DFT results

When vanadium on the Pd site in hexagonal PdTe (site fraction 1/16) is calculated with HISS, the M_tot per cell is 3.166 Bohr magnetons and the maximum site-projected spin moment is 2.716 Bohr magnetons.
When Fe substituting for Ga (site 7 of 7) in Ga7P3As3Sb (Imm2) (1 in 14) is calculated with r2SCAN+rVV10 (remark: doubtful: the moment doesn't fit the electron count, so bands are partly filled on this k-mesh), the M_tot per cell is 4.874 Bohr magnetons and the maximum site-projected spin moment is 3.572 Bohr magnetons.
We ran hybrid DFT (HSE06) on Fe substituting for Mn in MnPdTe (R3m) (1 in 8) and found that its M_tot per cell is 1.152 Bohr magnetons and its maximum site-projected spin moment is 4.432 Bohr magnetons.
We ran hybrid DFT (HSE06) on N on the S site (N_S) (site 3 of 7) in a sheet of ordered WS1.4Se0.6 (site fraction 1/14) (remark: doubtful) and found that its M_tot per cell is 0.000 Bohr magnetons and its maximum site-projected spin moment is 0.000 Bohr magnetons.
When W on the Sn site (W_Sn) (6-fold site) in Sn3O4 (P21/c) (site fraction 1/12) is calculated with rVV10 (remark: doubtful: the moment doesn't fit the electron count, so bands are partly filled on this k-mesh), the M_tot per cell is 0.963 Bohr magnetons and the maximum site-projected spin moment is 0.454 Bohr magnetons.
When a neutral O vacancy (V_O) (site 1 of 3) in NiSe2O5 (C2/c) (32-atom supercell) is calculated with PBEsol+U, the M_tot per cell is 0.000 Bohr magnetons and the maximum site-projected spin moment is 1.783 Bohr magnetons.
We ran r2SCAN+rVV10 on Na on the In site (Na_In) in wurtzite InP (P63mc) (site fraction 1/18) (remark: doubtful: the moment doesn't fit the electron count, so bands are partly filled on this k-mesh) and found that its M_tot per cell is 1.25 Bohr magnetons and its maximum site-projected spin moment is 0.191 Bohr magnetons.
When a neutral Cd vacancy (V_Cd) (site 2 of 2) in Zn3Cd2MgO6 (Pm) (24-atom supercell) is calculated with DD-RSH-CAM, the M_tot per cell is 2 Bohr magnetons and the maximum site-projected spin moment is 0.699 Bohr magnetons.
We ran DFT (r2SCAN) on Gd substituting for In (site 2 of 2) in bixbyite In2O3 (Ia-3) (1 in 16) and found that its M_tot per cell is 7 Bohr magnetons and its maximum site-projected spin moment is 6.900 Bohr magnetons.
When Re on the Ag site (Re_Ag) in chalcopyrite AlAgS2 (site fraction 1/8) is calculated with mBEEF, the M_tot per cell is 2 Bohr magnetons and the maximum site-projected spin moment is 1.317 Bohr magnetons.
When a neutral interstitial H atom (H_i) in VRbOBr4 (C2) (28-atom supercell) is calculated with rVV10, the M_tot per cell is 1 Bohr magnetons.
When Si substituting for Tl (6-fold site) in NaAgTl2F6 (R3) (1 in 6) is calculated with r2SCAN+rVV10, the M_tot per cell is 1 Bohr magnetons and the maximum site-projected spin moment is 0.261 Bohr magnetons.
When a neutral Rh vacancy (V_Rh) (next to 2 Ni and 10 Rh) in NiRh7 (Fm-3m) (32-atom supercell) is calculated with OFR2 (remark: doubtful), the M_tot per cell is 8.122 Bohr magnetons.
We ran DFT (PBEsol) on Sc substituting for Cd in Cu2CdGeTe4 (I-42m) (1 in 4) (remark: doubtful) and found that its M_tot per cell is 0.347 Bohr magnetons and its maximum site-projected spin moment is 0.093 Bohr magnetons.
We ran hybrid DFT (HSE06) on H on the O site (H_O) (5-fold site) in CrLiRbO4 (P31c) (site fraction 1/24) and found that its M_tot per cell is 1 Bohr magnetons and its maximum site-projected spin moment is 0.929 Bohr magnetons.
When Bi on the Si site (Bi_Si) in gittinsite (ZrCaSi2O7) (site fraction 1/6) is calculated with r2SCAN+D3(BJ)-ATM, the M_tot per cell is 1 Bohr magnetons and the maximum site-projected spin moment is 0.291 Bohr magnetons.